First-principles data

[DFT (PBEsol)] Ba3LaRu2O9 (space group P63/mmc), neutral Ag interstitial, 30-atom cell, from the pure elements: formation energy E_f = 2.72 eV
[DFT (PBEsol)] PtAg, (10-11) film, about 9 Å thick ({20-21} on the underlying hexagonal axes), with Au for the outermost Ag: mean nearest-neighbour (NN) spacing = 2.697 Å, thickness between the outermost atoms = 9.050 Å, distance from a substituent to the closest unsubstituted atom of the slab = 2.712 Å
[DFT-LDA] In4Se3S (space group Imm2), Sb substituting for Se (site 1 of 3), 1 in 12 (remark: doubtful): total spin moment ms of the cell = 0.199 μB, largest local spin magnetic moment μ_spin = 0.073 μB
[HSE06 hybrid DFT] Mg3S2Se (space group Immm): theoretical direct gap Eg,dir = 3.229 eV
[HSE06 hybrid DFT] B6C (space group R-3m, #166), Ga dopant on a C site, 1 out of 8 (remark: doubtful: it includes the strain energy of another functional's geometry): ΔE_sub = 0.85 eV
[r2SCAN+SOC] ordered Ga0.75Al0.25Sb (space group C222_1, #20), Sn dopant on a Sb site (next to 4 Ga), 1 out of 16 (remark: doubtful: it includes the strain energy of another functional's geometry): ΔE_sub = 0.69 eV
[TM] Au6Si (space group P4/mmm, #123), neutral Au-site vacancy (site 2 of 3), 28-atom simulation cell, Si-rich chemical potentials (remark: doubtful: it includes the strain energy of another functional's geometry): formation energy E_f = 1.01 eV
[HSE06 hybrid DFT] CrPdP (space group P-62m, #189), (10-10) surface plane, 5.5 Å thick layer: work function = 4.29 eV
[PET-OMat-S (machine-learned potential)] SrPtSbAs (space group Amm2, #38): average volume per atom = 25.1 Å³ per atom
[WC] Sc2WBiO8 (space group Cmmm, #65), (010) surface plane, 3.4 Å thick layer (remark: doubtful: it includes the strain energy of another functional's geometry): surface energy γ = 0.97 J m⁻²
[MGGAC] YZn4Ga2 (space group Cmmm, #65), (110) surface plane, 11.6 Å thick layer: work function = 4.57 eV
[mBEEF] CaTlSbCl6 (space group P312), (11-20) surface, 10.5 Å film: IP = 7.19 eV